compound & space group & system & theory & remark & result \\
\hline
HfZrO4 & P21 & Rh on Hf's site, an ordered alloy & DD-RSH-CAM & the carriers may be the host's own; a charge may not be stable; a further charge may be stable & upper limit of the stable charge-state range 3 e \\
B1 magnesium oxide & - & vanadium substituting for Mg, net spin moment: 0 μB for charge +3, 1 μB for charge +2 & DD-r²SCAN & such values missed their lab check & vertical optical emission energy, conduction band to defect, charge +3 before capture 6.46 eV; E$_{opt}$ (vertical), hole photoionization to the valence band from charge +3 2.16 eV \\
amorphous In-Ga-Zn-O (In:Ga:Zn = 1:3:2) & - & O atom (neighbours Ga at 1.84 Å (which has 4 O), Zn at 1.90 Å (4 O), Zn at 1.91 Å (4 O); 3.25 Å from the defect) at an O vacancy (charge 0; the missing O was bonded to 2 In and 1 Ga; nearest metals In at 1.3 Å, In at 1.8 Å, Ga at 2.9 Å, Zn at 3.3 Å and Zn at 3.5 Å) & HSE06 on r²SCAN geometries & such values missed their lab check; a learned potential made the glass & ¹⁷O QCC (C_Q) 3.89 MHz; asymmetry parameter of the nuclear quadrupole interaction 0.60 \\
amorphous In-Ga-Zn-O (In:Ga:Zn = 1:2:1) & - & Zn atom (bonded to 4 O; 3.70 Å from the defect) at interstitial H (charge -1; as H on metal; nearest metals Ga at 1.5 Å, Zn at 2.3 Å, Ga at 3.1 Å, Ga at 3.2 Å and Ga at 3.2 Å) & HSE06 on r²SCAN geometries & such values missed their lab check; a learned potential made the glass; usually not the lowest form at this charge & ⁶⁷Zn quadrupolar coupling constant C_Q 19.9 MHz \\
gas-phase dissociation NbF5(NCMe)⁺ (rearranged) → NbF4(NCMe) + F⁺ & - & NCMe: acetonitrile & ωB97M-V//ωB97X-D3(BJ) & not checked against measurements & ΔE$_{diss}$(0 K) 11.01 eV \\
clean InAs(110) surface & - & reaction P2(g) → P2* (adsorption of a growth species), lateral cell area of 1.57 nm² & r²SCAN+rVV10 & not checked against measurements & adsorption energy E$_{ads}$ (negative if bound) -0.92 eV \\
bixbyite In2O3 & Ia-3 & Zn on In's site next to a vacancy of In, on the In site with 6 O neighbours at a mean 2.18 Å and the In site with 6 O neighbours at a mean 2.19 Å, net spin 0 μB at charge -2 and 1 μB at charge -3, in a metastable form at charge -2 & HSE & one charge is never the lowest (negative U); a lower electronic state was found; the pair isn't bound at some charges; such values missed their lab check & structural relaxation energy of the q = -2 state from the atomic positions of the q = -3 state 2.52 eV \\
amorphous HfO$_{2}$/monolayer WS$_{2}$ stack & - & O atom (bonded to 3 Hf at 2.01 to 2.17 Å; 2.5 Å from the defect's centre; 4.1 Å into the amorphous HfO2 from the interface) at an O vacancy (charge 0; 3.2 Å into the amorphous HfO2 from the interface) in a stack & PBEsol ΔSCF on HSE06+D3(BJ) geometries & atoms' shifts narrowly missed their lab check; one small model of the interface & O 1s CLS vs. the same atom with the defect absent 0.06 eV; initial-state part of the defect-induced O 1s BE shift (same atom, with vs. without the defect) 0.24 eV; final-state component of the O 1s CLS vs. the same atom in the defect-free cell -0.18 eV \\
bilayer of WSiGeN4 (N-Si-N-W-N-Ge-N from the bottom) on WSi2N4 in AbBcBbA CbBaBbC stacking & - & stacking order: bottom → top, anions: uppercase, in-plane lattices: strained to match & r²SCAN+rVV10 & not checked against measurements & VB edge position at Γ relative to E$_{vac}$ on the upper side -5.651 eV; layer 1 character of the valence-band maximum (bottom layer = 1) 52 %; layer 2 character of the valence-band maximum (bottom layer = 1) 48 %; K-point conduction-band minimum (CBM) measured from the upper-surface vacuum level -3.655 eV; projected weight of the lowest-energy conduction band state on layer 1 from the bottom 0.00 %; projected weight of the lowest-energy conduction band state on layer 2 from the bottom 100 % \\
pristine (110) facet of Ta & - & ordered monolayer of the carboxylic acid C13H10O2 (R-COOH → RCOO* + ½ H2, R = biphenyl-4-yl), 3.72 molecules/nm², 2 per cell & optB88-vdW on rev-vdW-DF2 geometries & this kind of calculation missed its lab check; such changes were mostly too negative; noisy by about 0.05 eV; a carboxylate has bent over, and binds through its carbon too & coating-induced work function change -1.22 eV \\
cobalt monosilicide & P2$_{1}$3 & randomly distributed N interstitials, concentration of 12.0 per 100 lattice sites, magnetic moments initialized parallel & GGA-PBEsol & not fully relaxed & closest N···N contact 2.48 Å; d$_{min}$(N–Co) 1.79 Å; d$_{min}$(N–Si) 1.70 Å; closest Co···Co contact 2.41 Å; d$_{min}$(Co–Si) 2.11 Å; closest Si···Si contact 2.45 Å \\
pristine palladium (111) substrate & - & surface Pd atom (bonded to 9 Pd, and to 2 C of the adsorbate; 0.1 Å above the adsorbate-free surface's top heavy atom; one of 2 alike) beside intact adsorbed aniline, areal coverage of 0.95 per square nanometer & r²SCAN+rVV10 & - & minimum Pd–Pd bond length 2.71 Å; longest Pd–Pd bond length 2.92 Å; shortest surface–adsorbate Pd–C distance 2.18 Å; d$_{max}$(Pd–C_ads) 2.33 Å \\
gaseous OBr2 & - & name: oxygen dibromide & binary-encounter-Bethe (BEB) theory on G0W0 levels//ωB97X-D3(BJ) & not checked against measurements & Maxwellian-averaged ionization rate coefficient at an electron temperature of 2 eV 2.5e-16 m³/s; Maxwellian-averaged ionization rate coefficient at an electron temperature of 3 eV 2.2e-15 m³/s; Maxwellian-averaged ionization rate coefficient at an electron temperature of 5 eV 1.4e-14 m³/s; Maxwellian-averaged ionization rate coefficient at an electron temperature of 10 eV 7.1e-14 m³/s \\
amorphous ternary oxide containing indium and zinc in a mole ratio of 1 to 1 & - & In atom (bonded to 5 O and 1 H; to 6 O without the defect; 1.90 Å from the defect) at an O vacancy with one H 2.0 Å away (charge -1; as H on metal; the missing O was bonded to 3 In and 1 Zn; the metals nearest to the vacant site are Zn at 1.5 Å, In at 2.0 Å, In at 2.3 Å, In at 2.8 Å and In at 3.0 Å) & LAK on r²SCAN geometries & such values missed their lab check, which had only other elements; a learned potential made the glass; it may ionize in a larger cell; metals trap two of the electrons, and in HSE06 such forms are almost never as stable as charge +1 & ¹¹⁵In NMR quadrupolar coupling parameter C_Q -221 MHz \\
F(ads) on Rh(111) predosed with Zn to 11.9 atoms per nm² & - & lateral cell area: 1.01 nm² & rev-vdW-DF2 & this method missed its lab check on clean surfaces; the surface itself rearranges; the layer rearranges into a higher form than its reference, and a lower one may exist & energy of adsorption (negative = exothermic) -4.66 eV; adsorption energy penalty vs. the clean surface (positive = weaker binding) -0.89 eV \\
a-Ta$_{2}$O$_{5}$ surface, OH coverage 4.7 nm⁻² & - & reaction O-H* + AlCl3 → O-AlCl2* + HCl (first ligand exchange), lateral cell area of 1.27 nm² & r²SCAN+rVV10 & one patch of a glass that a learned potential made; other bonds change too & zero-point vibrational energy (ZPVE) correction to the barrier height, measured from the adsorbed state -0.07 eV; ZPE shift of the initial-state adsorption energy (before reaction) 0.10 eV \\
monoclinic HfO2 & P21/c & Ta on Hf's site next to interstitial N, charge +1, spin 1/2, about C1 symmetry, nucleus: O with 1 N at 1.34 Å, 1 Ta at 2.03 Å and 2 Hf at 2.53 to 2.73 Å, part of the defect, 1.34 Å from the atom with the most spin & DD-PBE0 on HSE06 geometries & this charge is never the stable one & Fermi contact hyperfine coupling a$_{iso}$ of ¹⁷O -30.5 MHz; uniaxial hyperfine constant b of the oxygen-17 nucleus (A∥ = a + 2b) -62.3 MHz; oxygen-17 quadrupole coupling constant (QCC) -8.64 MHz; N↑ − N↓ in the atom's Voronoi cell 0.337 electrons \\
H-occupied O vacancy in amorphous Sn-Zn oxide with Sn:Zn = 1:2 & - & - & DD-PBE0 & a learned potential made the glass; not checked against measurements & standard deviation of the per-H reaction energy for H uptake by the vacancy from H$_{2}$ gas across sites, charge state 0 when empty, +1 when filled, E$_{F}$ at the conduction band minimum 0.29 eV; standard deviation of the per-H reaction energy for H uptake by the vacancy from H$_{2}$ gas across sites, charge state +2 when empty, +1 when filled, E$_{F}$ at the conduction band minimum 0.44 eV \\
monoclinic zirconia & P2$_{1}$/c & pair made of Cl substituting for O and Nb substituting for Zr, charge -1, spin 1/2, on the O site with 3 Zr at a mean 2.09 Å, about C1 symmetry, nucleus: Zr with 6 O at 2.03 to 2.26 Å and 1 Cl at 2.61 Å, 3.62 Å from the atom with the most spin & HSE & not checked against measurements; the sign means little, as η is near 1 & quadrupolar coupling constant of ⁹¹Zr -36.3 MHz; nuclear quadrupole coupling asymmetry η 0.94 \\
gaseous SiMeF2 & - & name: difluoro(methyl)silicon & binary-encounter-Bethe (BEB) theory on G0W0 levels//ωB97X-D3(BJ) & not checked against measurements & Maxwellian-averaged ionization rate coefficient at an electron temperature of 2 eV 1.3e-16 m³/s; Maxwellian-averaged ionization rate coefficient at an electron temperature of 3 eV 1e-15 m³/s; Maxwellian-averaged ionization rate coefficient at an electron temperature of 5 eV 7.4e-15 m³/s; Maxwellian-averaged ionization rate coefficient at an electron temperature of 10 eV 4.4e-14 m³/s \\
gaseous AlMe(hfac) & - & name: (hexafluoroacetylacetonato)(methyl)aluminium & binary-encounter-Bethe (BEB) theory on G0W0 levels//ωB97X-D3(BJ) & not checked against measurements & electron energy at the peak of the ionisation cross section 97 eV \\
Sc3OsC4 & Immm & - & GGA-PBEsol & not checked against measurements; the phonons aren't converged; the lattice has imaginary phonons at 295 K in one or more functionals & product of bulk resistivity and electron mean free path for current along a, with constant mean free path 26.6 ×10⁻¹⁶ Ω m²; ρ₀λ product along b (constant mean free path approximation) 8.58 ×10⁻¹⁶ Ω m²; resistivity–mean free path product for transport along c, constant-λ approximation 41.4 ×10⁻¹⁶ Ω m²; product of bulk resistivity and electron mean free path, averaged over current directions, with constant mean free path 16.8 ×10⁻¹⁶ Ω m² \\
aluminum atom replacing selenium in a free-standing InSe monolayer & - & - & rev-vdW-DF2 & - & equilibrium charge state at midgap 0.00 e \\
ditungsten carbide & P-31m & Au diffusion via vacancies, substitutional on the W site, paired with V_W & PBEsol on r²SCAN geometries & not checked against measurements & binding energy of the solute–vacancy pair (positive values mean binding) 0.55 eV \\
amorphous In-Ga-Zn-O (In:Ga:Zn = 1:4:1) & - & O atom (bonded to 2 Ga and 1 Zn at 1.82 to 2.00 Å), quenched sample no. 5, free of defects & LAK on r²SCAN geometries & such values missed their lab check; a learned potential made the glass & ¹⁷O QCC (C_Q) 5.46 MHz \\
dissociation of adsorbed AlI into adsorbed Al and I on Al/Co-terminated CoAl(110) precovered with 5.5 P per nm² & - & lateral cell area: 0.91 nm² & rev-vdW-DF2 & - & Al-I separation at the saddle point for the dissociating bond 3.52 Å; imaginary frequency of the transition state (magnitude, rigid slab) 34 cm^-1; net Bader charge of the adsorbate at the transition state 1.20 e; ΔZPE‡ (forward) -0.01 eV \\
AlH2(dmap) adsorbed on Al/Cu-terminated θ-CuAl2(101) & - & dmap: 1-dimethylamino-2-propoxide & detailed balance with unit sticking on optB88-vdW//rev-vdW-DF2 & the same calculation in rev-vdW-DF2 missed its lab check on binding energies; a bond is so stretched that an adsorbate may be little more than its pieces & log10 of the desorption rate constant in s⁻¹ at 200 °C 0.2; log10 of the desorption rate constant in s⁻¹ at 300 °C 3.3; log10 of the desorption rate constant in s⁻¹ at 400 °C 5.4 \\
O-covered W(110) (0.50 ML, threefold sites, 2×1) & - & surface W atom (bonded to H, O and 10 W, and to S of the adsorbate; 1.1 Å below the adsorbate-free surface's top heavy atom) beside the adsorbed product of the step H2S → SH* + H* (H2S dissociates at a bond to H), areal coverage of 0.88 per square nanometer & r²SCAN on r²SCAN+rVV10 geometries & the product may have lower forms & ground-state QTAIM charge of W 0.66 e; q$_{Bader}$(W) with the core hole (hole charge included) 0.10 e \\
TiH(CH$_{3}$)Cl$_{2}$ + H$_{2}$ → TiH$_{2}$(CH$_{3}$)Cl + HCl (gas-phase protonolysis) & - & - & ωB97X-D3(BJ) & - & interatomic distance R(Ti-H) of the newly created bond in the first product 1.69 Å; Ti–H Mayer bond order in the first product (new bond) 0.97; first product's Hirshfeld charge on titanium 0.51 e; r(H–Cl) for the bond formed in the second product 1.28 Å; H–Cl Mayer bond order in the second product (new bond) 0.99 \\
cubic scandium oxide & - & Zr substituting for Sc, charge +1, on the Sc site with 6 O at 2.08 to 2.16 Å, atom: Sc with 6 O at 2.08 to 2.16 Å, 3.3 Å from the defect & r²SCAN ΔSCF & such values missed their lab check, which had only other elements & Sc 2p core-level shift relative to the same site in the perfect crystal 0.30 eV; Sc 2p XPS chemical shift vs. the mean of all scandium sites in the defect-free crystal 0.38 eV; initial-state component of the scandium 2p XPS chemical shift, referenced to the same crystallographic site in the defect-free host 0.30 eV; ΔE$_{B}$(Sc 2p) due to final-state effects (vs. the same site in the pristine host) 0.00 eV \\
substitutional Na on the Ru site in amorphous Ru$_{50}$Zr$_{50}$ & - & average over sites & PBEsol on r²SCAN geometries & not checked against measurements; a learned potential made the glass & substitution energy relative to bulk Na and bulk Ru 2.46 eV \\
Hf_Pt point defect in suspended monolayer 1T-PtSe$_{2}$ & - & - & HSE & a hybrid suits the metal reservoir poorly; not checked against measurements & formation energy when neutral (from hcp Hf and fcc Pt) -2.56 eV \\